Computed values

DFT-HSE06 run on Mn3Al2Sn [No. 65] finished: electronic DOS in a window of about ±0.2 eV centered on the Fermi energy = 0.409 states/eV per atom, near-EF spin polarization = -56.96 %, maximum local spin moment = 3.557 μ_B
v2-sregTM run on CaRuC [No. 129], under 3 GPa pressure finished: electronic DOS in a window of about ±0.2 eV centered on the Fermi energy = 0.479 states/eV per atom
DFT-r2SCAN run on ZrPt6Ag [No. 123], +2.4% (001) biaxial strain finished: electronic DOS in a window of about ±0.2 eV centered on the Fermi energy = 0.900 states/eV per atom, strain energy = 13.47 meV per atom, average in-plane normal stress (+ tensile, − compressive) = 5.191 GPa
optB88-vdW run on PtSi [No. 12] finished: electronic DOS in a window of about ±0.2 eV centered on the Fermi energy = 0.292 states/eV per atom